Computed values

compound & space group & functional & result \\
\hline
tetragonal Sr-Hf-Pt compound SrHfPt & P4/nmm, No. 129 & r2SCAN & interband ε2 (0.5 eV) 27; interband ε2 (0.75 eV) 13; interband ε2 (1 eV) 11; interband ε2 (1.25 eV) 8.0; interband ε2 (1.5 eV) 8.8; interband ε2 (2 eV) 18 \\
tetragonal Mg-Ag-Sn compound Mg$_3$Ag$_2$Sn & P4/mmm, No. 123 & r2SCAN & interband ε2 (3 eV) 5.3; interband ε2 (5 eV) 2.0 \\
cubic Fe-Co-Al compound Fe$_2$CoAl & F-43m, No. 216 & r2SCAN & interband ε2 (3 eV) 15; interband ε2 (5 eV) 5.8 \\
cubic MnS$_2$ (manganese sulfide) & Fd-3m, No. 227 & r2SCAN & interband ε2 (3 eV) 11; interband ε2 (5 eV) 5.7 \\